First-principles data

With one-shot HSE06 on r2SCAN+rVV10 orbitals and geometries, we obtain for a free-standing (011) film of 8 cation layers cut from polar orthorhombic (Pca21) ZrO2 (polar axis c, at -3% biaxial strain, bare) (remark: not checked against measurements; it may have no barrier to the lower form; only metastable; the k-mesh can miss a band edge) an ionisation energy (polarization's positive face) of 5.82 eV, an ionisation energy (polarization's negative face) of 7.10 eV, an electron affinity (polarization's positive face) of 2.77 eV, an electron affinity (polarization's negative face) of 4.05 eV and a calculated band gap (counting any surface states) of 3.0 eV.
With r2SCAN+rVV10, we obtain for an isolated GeO₂(110) slab of 4 cation planes built from the α-PbO₂-like Pbcn phase (2 adsorbed H₂O per face per 33 Å² surface unit cell, indices based on a 4.3 × 5.3 × 4.8 Å unit cell) (remark: the same calculation in HSE06 missed its lab check; sensitive to the arrangement of H; the k-mesh can miss a band edge) an ionisation energy (from the bulk band edge, mean of both faces) of 7.76 eV.
Calculations on an isolated slab with 6 metal-atom layers built from bulk antipolar Pbca Hf₀.₅Zr₀.₅O₂ in the (100) orientation (Miller indices referred to a 10.0 × 5.2 × 5.1 Å cell, alternating Hf and Zr planes, 2 O adsorbed as peroxide per 27 Å² cell on each surface) with r2SCAN+rVV10 (remark: not checked against measurements; the k-mesh can miss a band edge) yield an ionisation energy (mean of both faces) of 8.00 eV, an electron affinity (mean of both faces) of 4.88 eV and a calculated band gap (counting any surface states) of 3.1 eV.
With r2SCAN+rVV10, we obtain for a freestanding HfO₂ membrane with (100) faces and 6 cation layers, derived from the polar oIII polymorph (Pca2_1) (polarization axis c, 1×2 in-plane supercell, no surface passivation, 1 Hf replaced by Ca plus 1 O vacancy per 51 Å², substitution one cation layer below the outermost) (remark: not checked against measurements; includes a move of the O vacancy to the surface; the k-mesh can miss a band edge) an ionisation energy (face near the dopants) of 7.52 eV, an ionisation energy (far face) of 7.67 eV, an electron affinity (face near the dopants) of 3.21 eV, an electron affinity (far face) of 3.36 eV and a calculated band gap (counting any surface states) of 4.3 eV.
With one-shot HSE06 on r2SCAN+rVV10 orbitals and geometries, we obtain for a freestanding Hf₀.₅Zr₀.₅O₂ membrane with (001) faces and 6 cation layers, derived from the polar oIII polymorph (Pca2_1) (polar axis c, Hf and Zr in alternating planes, 1×2 cell, with 2 OH⁻ on the positive face and 2 H⁺ on the negative face, doped with 2 Lu for Hf and 1 O vacancy per 53 Å² cell, dopants in the outermost cation layer at the negative face) (remark: not checked against measurements; sensitive to the arrangement of H; the k-mesh can miss a band edge; 4f levels left out) an ionisation energy (polarization's positive face) of 7.44 eV, an ionisation energy (polarization's negative face) of 6.42 eV, an electron affinity (polarization's positive face) of 2.45 eV, an electron affinity (polarization's negative face) of 1.43 eV and a calculated band gap (counting any surface states) of 5.0 eV.
With one-shot HSE06 on r2SCAN+rVV10 orbitals and geometries, we obtain for a freestanding Hf₀.₅Zr₀.₅O₂ membrane with (001) faces and 6 cation layers, derived from the polar oIII polymorph (Pca2_1) (polar axis c, Hf and Zr in alternate planes, 1×2 cell, with 2 × (OH⁻ added on the positive face and H⁺ added on the negative face), doped with 1 Ta for Hf and 1 N for O per 53 Å² cell, dopants in the middle layers) (remark: not checked against measurements; sensitive to the arrangement of H; the k-mesh can miss a band edge) an ionisation energy (polarization's positive face) of 6.86 eV, an ionisation energy (polarization's negative face) of 5.96 eV, an electron affinity (polarization's positive face) of 2.22 eV, an electron affinity (polarization's negative face) of 1.31 eV and a calculated band gap (counting any surface states) of 4.6 eV.
Calculations on a freestanding HfO₂ membrane with (010) faces and 6 cation layers, derived from the polar oIII polymorph (Pca2_1) (polar axis c, 2×1 cell, bare, doped with 2 N for O and 1 O vacancy per 53 Å² cell, dopants in the middle layers) with one-shot HSE06 on r2SCAN+rVV10 orbitals and geometries (remark: not checked against measurements; the doped film is only metastable; the k-mesh can miss a band edge) yield an ionisation energy (face with the higher vacuum level before doping) of 8.86 eV, an ionisation energy (face with the lower vacuum level before doping) of 8.86 eV, an electron affinity (face with the higher vacuum level before doping) of 3.73 eV, an electron affinity (face with the lower vacuum level before doping) of 3.72 eV and a calculated band gap (counting any surface states) of 5.1 eV.
With r2SCAN+rVV10, we obtain for a free-standing (110) film of 6 cation layers cut from rutile (P42/mnm) TiO2 (2×1 cell, bare, doped with 2 Nd for Ti and 1 O vacancy per 38 Å² cell, dopants in the second cation layer) (remark: not checked against measurements; the k-mesh can miss a band edge; 4f levels left out) an ionisation energy (face near the dopants) of 7.80 eV, an ionisation energy (far face) of 7.63 eV, an electron affinity (face near the dopants) of 5.43 eV, an electron affinity (far face) of 5.26 eV and a calculated band gap (counting any surface states) of 2.4 eV.
With one-shot HSE06 on r2SCAN+rVV10 orbitals and geometries, we obtain for a free-standing (-111) film of 6 cation layers cut from monoclinic (P21/c) ZrO2 (bare, doped with 1 Mg for Zr and 1 O vacancy per 44 Å² cell, dopants in the second cation layer) (remark: not checked against measurements; includes a move of the O vacancy to the surface; the k-mesh can miss a band edge) an ionisation energy (face near the dopants) of 6.94 eV, an ionisation energy (far face) of 7.59 eV, an electron affinity (face near the dopants) of 1.83 eV, an electron affinity (far face) of 2.48 eV and a calculated band gap (counting any surface states) of 5.1 eV.
With r2SCAN+rVV10, we obtain for a free-standing (110) film of 6 cation layers cut from rutile (P42/mnm) GeO2 (2×1 cell, bare, doped with 2 Sc for Ge and 1 O vacancy per 36 Å² cell, dopants in the second cation layer) (remark: not checked against measurements; the k-mesh can miss a band edge) an ionisation energy (face near the dopants) of 6.04 eV, an ionisation energy (far face) of 8.19 eV, an electron affinity (face near the dopants) of 5.27 eV, an electron affinity (far face) of 7.42 eV and a calculated band gap (counting any surface states) of 0.8 eV.
Calculations on a vacuum-separated Hf₀.₅Zr₀.₅O₂ (001) slab containing 6 cation layers and constructed from the monoclinic structure (space group P21/c) (2×1 cell with Hf and Zr in alternating planes, unpassivated surfaces, 1 Zn replacing Hf and 1 O vacancy per 53-Å² cell, dopants centrally placed) with one-shot HSE06 on r2SCAN+rVV10 orbitals and geometries (remark: not checked against measurements; the k-mesh can miss a band edge) yield an ionisation energy (face with the higher vacuum level before doping) of 8.85 eV, an ionisation energy (face with the lower vacuum level before doping) of 8.11 eV, an electron affinity (face with the higher vacuum level before doping) of 3.57 eV, an electron affinity (face with the lower vacuum level before doping) of 2.83 eV and a calculated band gap (counting any surface states) of 5.3 eV.
Calculations on a free-standing (110) film of 6 cation layers cut from rutile (P42/mnm) TiO2 (2×1 cell, bare, doped with 2 Sc for Ti and 1 O vacancy per 38 Å² cell, dopants in the middle layers) with r2SCAN+rVV10 (remark: not checked against measurements; the k-mesh can miss a band edge) yield an ionisation energy (face with the higher vacuum level) of 7.55 eV, an ionisation energy (face with the lower vacuum level) of 7.44 eV, an electron affinity (face with the higher vacuum level) of 5.42 eV, an electron affinity (face with the lower vacuum level) of 5.31 eV and a calculated band gap (counting any surface states) of 2.1 eV.